Simulation summary

Formula & Space group & Case & Functional & Remark & Result \\
\hline
gas-phase dissociative electron attachment e⁻ + MnMe(CO)2 → MnMe(CO)⁻ + CO & - & - & r2SCAN-D4//ωB97X-D3(BJ) & not checked against measurements & thermochemical threshold energy at 0 K 0.18 eV \\
a-InGaZnO4 & - & O atom (of those within 4 Å) whose 1s level changes most at an O vacancy (charge +2) & r2SCAN with a full core hole & such values missed their lab check; a learned potential made the glass; some sites include a lasting rearrangement of the glass & shift of the centroid of the O K-edge absorption (relative to the same atom without the defect, mean over the 6 sites where it's bonded to 1 In and 2 Ga) -0.04 eV; shift of the centroid of the O K-edge absorption (relative to the same atom without the defect, mean over the 6 sites where it's bonded to 1 In, 1 Ga and 1 Zn) -0.04 eV; shift of the centroid of the O K-edge absorption (relative to the same atom without the defect, mean over the 9 sites where it's bonded to 1 In, 1 Ga and 2 Zn) -0.15 eV; shift of the centroid of the O K-edge absorption (relative to the same atom without the defect, mean over the 3 sites where it's bonded to 1 In and 2 Zn) -0.23 eV \\
BH2Cl(ads) on Ru(0001) & - & - & r2SCAN+rVV10//rev-vdW-DF2 & the same calculation in rev-vdW-DF2 missed its lab check & adsorption energy (negative if bound) -3.02 eV; formation energy (against BH3(g), HCl(g) and H2(g)) -3.96 eV \\
hydroxylated α-Al2O3(0001) surface with 15.3 bridging OH groups per nm² & - & gain peak (mostly the symmetric C-H stretch of CH3 bonded to O; the lower in wavenumber of 2 such) in the infrared difference spectrum (after less before, reacting groups only, field normal to the surface, 20 cm-1 line width) of the step O-H* + Hf(OMe)4 → O-Hf(OMe)3* + MeOH, simulation cell of 1.4 nm² & r2SCAN+rVV10 & such values missed their lab check in r2SCAN+rVV10; the product may have lower forms & harmonic wavenumber 2911 cm-1 \\
the reaction W(N(CH3)2)2* → W(N(CH3)2)* + N(CH3)2* on W(110) & - & - & RPBE//rev-vdW-DF2 & - & activation barrier from the adsorbed reactant 1.35 eV \\
C at the Σ9 (111)/(-1-15)[1-10] asymmetric tilt grain boundary in fcc Cu & - & one solute atom per 1.00 nm² & r²SCAN & not checked against measurements & free-surface segregation energy from an interstitial site in bulk Cu (negative if bound) (solute at its most stable site on either fracture surface) -1.04 eV \\
e + TeCl3 → Cl + TeCl2+ + 2e (dissociative ionization, gas phase) & - & - & CCSD(T)//ωB97X-D3(BJ) & not checked against measurements & thermochemical threshold energy at 0 K 10.32 eV \\
C at the Cu/β-Si3N4 coincidence phase boundary, (111) plane of Cu against (0001) plane of β-Si3N4 & - & 0.50 nm² of interface per solute atom, surface cell ratio 9:1, relative rotation 0°, residual Si3N4 strain -0.3% / -0.3% & RPBE & the same calculation in r2SCAN missed its lab check; an idealized interface, with no sites tried inside the Si3N4; the conductor would break within itself first; the fracture surfaces are metastable; includes a transfer of charge that parted faces wouldn't have & Rice-Wang change in the work of separation per solute atom (negative if embrittling) (solute on the Si3N4 fracture surface) -0.51 eV \\
NH2NH* → NHNH* + H* on Mo(110) & - & - & r2SCAN+rVV10//rev-vdW-DF2 & not checked against measurements & reaction energy (each species adsorbed separately) -0.88 eV \\
free-standing ZrO2 slab (parent phase: polar orthorhombic Pca21, orientation: (110), cation layers: 8) & - & bulk P along [001], H2O surface density of 5 per 37 Å² on each of the two faces & one-shot HSE06 on r2SCAN+rVV10 orbitals and geometries & this method missed its lab check; some molecules are loosely bound and turn easily; sensitive to the arrangement of H; the k-mesh can miss a band edge & ionisation energy (from the bulk band edge, mean of both faces) 6.50 eV \\
amorphous In-Ga-Zn oxide (In:Ga:Zn = 1:2:1) & - & Ga atom (bonded to 4 O; 3.80 Å from the defect) at an O vacancy holding two H (charge +2; as one H on metal and a hydroxyl; the missing O was bonded to 1 In, 2 Ga and 1 Zn; nearest metals Zn at 1.8 Å, In at 2.0 Å, Ga at 2.4 Å, Ga at 2.8 Å and Ga at 3.2 Å) & r²SCAN & not checked against measurements; a learned potential made the glass; includes a lasting rearrangement of the glass; without the cell's charged background, about 0.2 eV higher per unit of positive charge; with the core hole its sign may differ & initial-state Ga 1s binding-energy shift (relative to its element's mean in the defect-free film) 0.17 eV; initial-state Ga 1s binding-energy shift (relative to the same atom without the defect) 0.07 eV \\
antipolar orthorhombic Pbca Hf0.5Zr0.5O2 with a calcium cation fraction of 3.12% and a compensating oxygen-vacancy concentration of 1.56% of O sites & - & coherent with the (111) plane of the polar phase at -3% biaxial strain, in its own most stable orientation, one SQS supercell (Zr16Hf15CaO63) & r2SCAN+rVV10 & not checked against measurements & energy relative to the polar Pca21 film -25.7 meV per formula unit \\
adsorbed C2H2 on Al/Ir-terminated IrAl(110) & - & - & detailed balance with unit sticking on optB88-vdW//rev-vdW-DF2 & the same calculation in rev-vdW-DF2 missed its lab check on binding energies & log10 of the desorption rate constant in s⁻¹ (200 °C) -9.8; log10 of the desorption rate constant in s⁻¹ (300 °C) -5.1; log10 of the desorption rate constant in s⁻¹ (400 °C) -1.8 \\
SiH2SiH2* dissociation to 2 SiH2* on the Si termination of NiSi2(111) & - & - & harmonic transition-state theory on r2SCAN+rVV10//rev-vdW-DF2 & the same calculation in rev-vdW-DF2 missed its lab check on barriers & log10 of the forward rate constant in s⁻¹ (200 °C) -0.5; log10 of the forward rate constant in s⁻¹ (300 °C) 1.8; log10 of the forward rate constant in s⁻¹ (400 °C) 3.4; log10 of the backward rate constant in s⁻¹ (300 °C, per site at unit coverages) 5.5 \\
SiH2I2* dissociation to SiH2I* + I* over Si-precovered, Si-terminated tetragonal MoSi2(112) (16.9 adatoms/nm²) & - & A = 1.24 nm² & harmonic transition-state theory on RPBE//rev-vdW-DF2 & the surface itself rearranges; the layer rearranges into a lower form than its reference; the layer has a lower arrangement that the search missed; counts from the reactant's rearranged layer & log10 of the backward rate constant in s⁻¹ (300 °C, per site at unit coverages) -3.5 \\
single oxygen vacancy with 2 extra H near the amorphous SiO2/amorphous InGaZnO4 heterointerface (model 2) & - & d_int = 6.6 Å (in a-InGaZnO4, from interface #1) & HSE & one site in one model; a nearby site is lower; a lower state of another sort isn't counted; a lower structure may be missing; the passivant doesn't stay bonded at the defect; includes a wider rearrangement of the stack; an unsure charge correction; not checked against measurements & passivation reaction energy (negative if exothermic) exchanging atoms with H2 molecules (Fermi level at mid-gap of amorphous InGaZnO4) -6.82 eV \\
H-covered Si(111) & - & reaction Si2H6(g) + H* → SiH3* + SiH4(g) (exchange with a surface group; the molecule's Si atom gives one of its own H atoms to the leaving group, and takes the surface's) at a surface Si atom, 1.15 nm² cell & rev-vdW-DF2//r2SCAN+rVV10 & not checked against measurements & adsorption energy before reaction (negative if bound) -0.23 eV; reaction energy (from the separated reactants to the separated products) -0.33 eV; reaction energy (from the separated reactants to the adsorbed products, before desorption) -0.47 eV; desorption energy of the gaseous product 0.13 eV \\
OH⁻ attack on Si(SiH3)3–F (molecular model of silicon after a halogen etch) in water with rupture of the Si–F bond & - & 3 additional explicit water molecules, 1 M etchant, associative mechanism & B3LYP-D4/C-PCM & this method missed its lab check; rough, as its top isn't a saddle & Gibbs energy rise at 25 °C (between the two points that set ωB97M-V's barrier) 27.9 kJ/mol \\
Hf(HN(CH3)2)(N(CH3)2)(NH) adsorbed on Hf/N-terminated HfN(100) & - & - & rev-vdW-DF2 & the program warned about an electronic state & shortest bond from adsorbate Hf to surface N 2.12 Å; shortest bond from adsorbate Hf to surface Hf 3.08 Å; shortest bond from adsorbate N to surface Hf 2.14 Å; longest Hf-N bond length within the adsorbate 2.42 Å; longest C-N bond length within the adsorbate 1.48 Å \\
AlNi & Pm-3m, no. 221 & [100] tensile test at a constant confining pressure of 8 GPa, other stresses relaxed, stress and strain measured from the hydrostatically compressed state & r²SCAN & past the first instability in r2SCAN & distance between the Ni-Ni neighbours that the load stretches most (at 40% tensile strain) 3.950 Å; distance between the Ni-Ni neighbours that the load stretches most (at 42.5% tensile strain) 4.021 Å; distance between the Ni-Ni neighbours that the load stretches most (at 45% tensile strain) 4.091 Å; distance between the Ni-Ni neighbours that the load stretches most (at 47.5% tensile strain) 4.162 Å; distance between the Ni-Ni neighbours that the load stretches most (at 50% tensile strain) 4.232 Å; distance between the Ni-Ni neighbours that the load stretches most (at 52.5% tensile strain) 4.303 Å \\
Al3Y & P6_3/mmc, no. 194 & Y-rich by 0.2 at.% & PBEsol + transition-state theory with r2SCAN vibrations & the same calculation in r2SCAN missed its lab check on diffusion in compounds; a lower path may exist & Arrhenius activation energy at 300 °C of the net-transport (not tracer) diffusivity of Y (in the basal plane) 2.35 eV; log10 of the net-transport (not tracer) diffusivity of Y in cm²/s at 100 °C (in the basal plane) -34.7; log10 of the net-transport (not tracer) diffusivity of Y in cm²/s at 300 °C (in the basal plane) -23.7; log10 of the net-transport (not tracer) diffusivity of Y in cm²/s at 400 °C (in the basal plane) -20.6 \\
scission of chemisorbed CH3CH2CH2 into adsorbed CH3CH2CH and adsorbed H on CsCl-type RuSi(110) with Ru/Si termination & - & - & harmonic transition-state theory on r2SCAN+rVV10//rev-vdW-DF2 & the same calculation in rev-vdW-DF2 missed its lab check on barriers & log10 of the forward rate constant in s⁻¹ (200 °C) 6.9; log10 of the forward rate constant in s⁻¹ (300 °C) 7.9; log10 of the forward rate constant in s⁻¹ (400 °C) 8.6; log10 of the backward rate constant in s⁻¹ (300 °C, per site at unit coverages) 9.6 \\
an isolated pair of neutral S and Ti atoms & - & lowest electronic state found, head-on collision, by centre-of-mass energy & scalar-relativistic ωB97M-V & not checked against measurements & distance of closest approach (at 1000 eV) 0.4568 Å; distance of closest approach (at 3000 eV) 0.2986 Å \\
NbIr & P4/mmm & - & RPBE & not checked against measurements; the phonons aren't converged; the lattice has imaginary phonons at 295 K in one or more functionals & product ρλ of resistivity and mean free path (constant mean free path, along a) 5.78 ×10⁻¹⁶ Ω m²; product ρλ of resistivity and mean free path (constant mean free path, along c) 6.32 ×10⁻¹⁶ Ω m²; product ρλ of resistivity and mean free path (constant mean free path, averaged over directions) 5.95 ×10⁻¹⁶ Ω m² \\